First-principles data

| Compound | Method | Remark | Inverse interfacial capacitance density including ionic relaxation [m²/F] | Relaxed-ion interfacial contribution to the equivalent oxide thickness [angstrom] |
|---|---|---|---|---|
| t-HfO₂(001) (distorted by relaxation) on tungsten disilicide (001) | r2SCAN+rVV10 | an idealized interface; this method failed its lab check | 0.7 | 0.2 |
| yttrium fluoride (010) on tungsten disilicide (101) | r2SCAN+rVV10 | an idealized interface; this method failed its lab check | 6.1 | 2.1 |
| triclinic HZO(101) on nickel monoaluminide (110) | r2SCAN+rVV10 | an idealized interface; this method failed its lab check | 0.6 | 0.2 |
| silica(100) (P4₁2₁2) on iron(110) | r2SCAN+rVV10 | an idealized interface; this method failed its lab check | -2.1 | -0.7 |
| R-3c Al2O3(01-12) on Im-3m W(100) | r2SCAN+rVV10 | an idealized interface; this method failed its lab check | -1.4 | -0.5 |
| cubic lanthanum aluminate (110) (distorted by relaxation) on ruthenium aluminide (110) | r2SCAN+rVV10 | an idealized interface; this method failed its lab check | 0.4 | 0.1 |
| niobium pentoxide (100) on ruthenium(0001) | r2SCAN+rVV10 | carriers leaked into the film; it rests on a soft mode; an idealized interface; this method failed its lab check | 0.1 | 0.0 |
| t-HfO₂(001) (distorted by relaxation) on nickel monosilicide (001) | r2SCAN+rVV10 | an idealized interface; this method failed its lab check | -0.7 | -0.2 |
| Fm-3m CaF2(111) on phosphorene | r2SCAN+rVV10 | an idealized interface; this method failed its lab check | 3.8 | 1.3 |
| ferroelectric orthorhombic hafnium oxide (210) on tungsten carbide (112̄0) | r2SCAN+rVV10 | an idealized interface; this method failed its lab check | 1.0 | 0.4 |
| silica(100) (I4̄2d) on titanium(0001) | r2SCAN+rVV10 | an idealized interface; this method failed its lab check | -2.7 | -0.9 |
| Pnma YF3(010) on Im-3m Mo(110) | r2SCAN+rVV10 | an idealized interface; this method failed its lab check | 0.2 | 0.1 |
| lanthanum scandate (001) on gold(110) | r2SCAN+rVV10 | an idealized interface; this method failed its lab check | 0.9 | 0.3 |
| strontium fluoride (110) on tantalum(110) | r2SCAN+rVV10 | an idealized interface; this method failed its lab check | -2.0 | -0.7 |
| beryllium oxide (112̄0) on tantalum carbide (100) | r2SCAN+rVV10 | an idealized interface; this method failed its lab check | 0.6 | 0.2 |
| trigonal lanthanum oxide (0001) on tungsten disilicide (110) | r2SCAN+rVV10 | an idealized interface; this method failed its lab check | 0.0 | 0.0 |
| cubic boron nitride (110) on platinum(100) | r2SCAN+rVV10 | an idealized interface; this method failed its lab check | -1.4 | -0.5 |
| F-43m BN(110) on Im-3m W(110) | r2SCAN+rVV10 | an idealized interface; this method failed its lab check | -1.4 | -0.5 |
| lanthanum oxyorthosilicate (010) on platinum(111), which rearranged | r2SCAN+rVV10 | an idealized interface; this method failed its lab check | -3.3 | -1.1 |
| I-42m Zr3GeO8(101) on P63/mmc Ti(0001) | r2SCAN+rVV10 | an idealized interface; this method failed its lab check | -0.1 | -0.1 |
| hafnium silicate (110) on cubic niobium nitride (100) | r2SCAN+rVV10 | an idealized interface; this method failed its lab check | -0.4 | -0.1 |
| lanthanum disilicate (001) on aluminum(100) | r2SCAN+rVV10 | an idealized interface; this method failed its lab check | 2.0 | 0.7 |
| calcium hydroxide (0001) on copper(100) | r2SCAN+rVV10 | an idealized interface; this method failed its lab check | -14.2 | -4.9 |
| polar orthorhombic zirconia(110) on nickel monoaluminide (110) | r2SCAN+rVV10 | an idealized interface; this method failed its lab check | 0.7 | 0.3 |